Task: estimate the r2SCAN result for LaNiGa5 (P4/mmm, no. 123).
Answer: lowest ω_opt(Γ) (< 0 if imaginary) 12.74 cm^-1

Q: What does PBEsol give for Mg2Pt2ZnIn (P-4m2)?
A: The lowest ω_opt(Γ) (< 0 if imaginary) is 71.31 cm^-1.

Q: What does PBEsol give for KVN2 (Fd-3m)?
A: The lowest ω_opt(Γ) (< 0 if imaginary) is -152.4 cm^-1 and the birefringence Δn (n_e − n_o) is 0.000.

Task: estimate the rev-vdW-DF2 result for Li2Bi2O2SSe (P4mm).
Answer: lowest ω_opt(Γ) (< 0 if imaginary) 50.47 cm^-1

Q: What does SevenNet-l3i5 (machine-learned potential) give for Ru3Pt2PdNi6 (Pmm2, no. 25)?
A: The lowest ω_opt(Γ) (< 0 if imaginary) is 59.99 cm^-1.

Q: What does PET-OMAD-S (machine-learned potential) give for Sn2Ge2SeTe3 (I4/mmm, no. 139)?
A: The lowest ω_opt(Γ) (< 0 if imaginary) is -91.55 cm^-1.

Q: What does PBEsol give for YGaCl6 (Fm-3m, no. 225)?
A: The lowest ω_opt(Γ) (< 0 if imaginary) is -57.23 cm^-1.

Q: What does PET-MAD-S 1.6 (machine-learned potential) give for CaAgGa3 (I-4m2, no. 119)?
A: The lowest ω_opt(Γ) (< 0 if imaginary) is 59.82 cm^-1.

Q: What does MACE-MPA-0 (machine-learned potential) give for BeHgSi2As4 (I-4, no. 82)?
A: The lowest ω_opt(Γ) (< 0 if imaginary) is 50.19 cm^-1.

Q: What does SevenNet-l3i5 (machine-learned potential) give for Ti6IrPd (Pm-3, no. 200)?
A: The lowest ω_opt(Γ) (< 0 if imaginary) is 95.35 cm^-1.

Task: estimate the PBEsol result for SrZn4Sn (F-43m, no. 216).
Answer: lowest ω_opt(Γ) (< 0 if imaginary) 67.26 cm^-1

Q: What does PBEsol give for Ba4SbTe2F (I4/mmm)?
A: The lowest ω_opt(Γ) (< 0 if imaginary) is -109.9 cm^-1.

Task: estimate the r2SCAN result for cubic Laves phase YCo2 (Fd-3m).
Answer: lowest ω_opt(Γ) (< 0 if imaginary) 124.2 cm^-1

Q: What does PET-OMat-S (machine-learned potential) give for RbMgCrBr6 (P312)?
A: The lowest ω_opt(Γ) (< 0 if imaginary) is 43.29 cm^-1.

Task: estimate the PET-OMat-S (machine-learned potential) result for MgCo3V4O12 (Im-3, no. 204).
Answer: lowest ω_opt(Γ) (< 0 if imaginary) -206.7 cm^-1

Task: estimate the rVV10 result for Si6H12N3OP (R3m, no. 160).
Answer: lowest ω_opt(Γ) (< 0 if imaginary) 26.28 cm^-1

Task: estimate the MACE-MPA-0 (machine-learned potential) result for IrTl2PO8 (Cmmm, no. 65).
Answer: lowest ω_opt(Γ) (< 0 if imaginary) -38.90 cm^-1

Q: What does Stillinger-Weber (force field) give for HgCd2S2Se (P3m1)?
A: The lowest ω_opt(Γ) (< 0 if imaginary) is 54.75 cm^-1.

Q: What does HSE06 give for Cd6SnSiNF (F-43m, no. 216)?
A: The lowest ω_opt(Γ) (< 0 if imaginary) is -82.56 cm^-1.

Task: estimate the PET-OMat-S (machine-learned potential) result for V2CrMn (P4/mmm, no. 123).
Answer: lowest ω_opt(Γ) (< 0 if imaginary) 205.4 cm^-1

Task: estimate the r2SCAN result for Cu2TeSe6 (P-31m, no. 162).
Answer: lowest ω_opt(Γ) (< 0 if imaginary) 37.99 cm^-1

Q: What does vdW-DF3-opt1 give for CoAl2 (Fm-3m, no. 225)?
A: The lowest ω_opt(Γ) (< 0 if imaginary) is 277.3 cm^-1.

Q: What does SevenNet-l3i5+D3(BJ) (machine-learned potential) give for C4Cl3CoO4Ge (R3, no. 146) (at 2 GPa)?
A: The lowest ω_opt(Γ) (< 0 if imaginary) is 59.95 cm^-1.

Q: What does MACE-MPA-0 (machine-learned potential) give for BaZnS2O8 (P-3)?
A: The lowest ω_opt(Γ) (< 0 if imaginary) is 71.66 cm^-1.

Q: What does r2SCAN give for CsBrF2 (R-3m, no. 166)?
A: The lowest ω_opt(Γ) (< 0 if imaginary) is 51.83 cm^-1.

Task: estimate the MACE-MPA-0 (machine-learned potential) result for Sc2FeGa4Sn2 (I4/mmm).
Answer: lowest ω_opt(Γ) (< 0 if imaginary) 43.08 cm^-1

Task: estimate the SevenNet-l3i5 (machine-learned potential) result for Pb6SiGeO2 (P4/mmm).
Answer: lowest ω_opt(Γ) (< 0 if imaginary) -128.9 cm^-1

Task: estimate the r²SCAN+D3(BJ) result for Sn4TeS7 (P3m1, no. 156) (-1.5% biaxial strain in the (0001) plane).
Answer: lowest ω_opt(Γ) (< 0 if imaginary) 70.88 cm^-1

Q: What does SevenNet-0 (machine-learned potential) give for Lu2Pt2In (P4/mbm, no. 127)?
A: The lowest ω_opt(Γ) (< 0 if imaginary) is 31.31 cm^-1.

Task: estimate the PBEsol result for hcp Rh.
Answer: lowest ω_opt(Γ) (< 0 if imaginary) 156.9 cm^-1

Task: estimate the PET-OMat-S (machine-learned potential) result for MnAuAg (I4mm, no. 107).
Answer: lowest ω_opt(Γ) (< 0 if imaginary) 118.5 cm^-1

Task: estimate the SevenNet-l3i5 (machine-learned potential) result for Ta2Ag2C (R-3m, no. 166).
Answer: lowest ω_opt(Γ) (< 0 if imaginary) 35.16 cm^-1